When the (01$\bar{1}$5) Ca$_{5}$Fe$_{6}$O$_{14}$ surface (R$\bar{3}$) is calculated with r2SCAN meta-GGA, the surface energy per unit area is 0.97 J m-2.

We ran r2SCAN meta-GGA on La$_{2}$ScSi (I4/mmm) and found that its ΔH$_{f}$ is -0.50 eV/atom.

We ran r2SCAN meta-GGA on Ge$_{6}$Nb (I222) and found that its crystallographic density D$_{x}$ is 6.22 g cm⁻³, its decomposition energy (negative if stable) is 155 meV/atom, its cohesive energy is 4.23 eV/atom and its density of states at the Fermi energy is 0.27 per eV per atom.

We ran r2SCAN+rVV10 on Ge3S5 (C2221) and found that its ΔH$_{f}$ is -0.36 eV/atom.

When Cs$_{8}$N$_{3}$Na$_{2}$Pb$_{2}$S$_{6}$ (P$\bar{1}$) is calculated with r2SCAN meta-GGA, the ΔH$_{f}$ is -0.96 eV/atom.

We ran r2SCAN+U on Ti2OsO6 (P21/c) and found that its ΔH$_{f}$ is -2.55 eV/atom.

When antiperovskite HgMn$_{3}$N is calculated with r2SCAN meta-GGA, the crystallographic density D$_{x}$ is 9.14 g cm⁻³, the decomposition energy (negative if stable) is -28 meV/atom, the cohesive energy is 3.32 eV/atom and the density of states at the Fermi energy is 0.52 per eV per atom.

We ran r2SCAN+rVV10 on Ga$_{2}$Se (P$\bar{3}$m1) and found that its ΔH$_{f}$ is -0.37 eV/atom.